{"compound": "CGaMnTi", "space_group": "P6̄m2", "method": "TM", "net magnetization [μ_B/atom]": 0.3}
{"compound": "GeLi₂Se₄Sr", "space_group": "I4̄2m", "method": "mBEEF", "cell volume per atom [Å³ per atom]": 25}
{"compound": "Ba3SrTi4O10", "space_group": "I4/mmm", "method": "PBEsol+U", "net magnetization [μ_B/atom]": 0.0}
{"compound": "C2As2F12N2Te4", "space_group": "P21/c", "system": "at 3 GPa", "method": "DFT-LDA", "remark": "doubtful", "orientationally averaged effective hole mass (harmonic average) [m₀]": 2.173}
{"compound": "CH₄N₂Se", "space_group": "P2₁2₁2", "method": "HSE06+D3(BJ)", "electron effective mass [m₀]": 1.19}
{"compound": "La₂LuO₉Y₃", "space_group": "P3m1", "system": "+1.6% biaxial strain in the (10-10) plane", "method": "HSE06 hybrid DFT", "c [Å]": 18.09, "density [g/cm3]": 6.601, "mean nearest-neighbor separation [Å]": 2.288, "min. O–1NN distance [Å]": 2.214, "maximum distance from O to its first-shell neighbors [Å]": 3.206, "strain along the (101̄0) plane normal [%]": -1.924}
{"compound": "RuS₄Sr₂", "space_group": "I4/mmm", "system": "at 4 GPa", "method": "vdW-DF-cx", "density of states N(E) averaged over approximately E_F ± 0.2 eV [states/eV per atom]": 0.649}
{"compound": "AgCuIrNi₅", "space_group": "Immm", "method": "SOGGA", "remark": "doubtful: it includes the strain energy of another functional's geometry", "ΔE_f [eV/atom]": 0.2}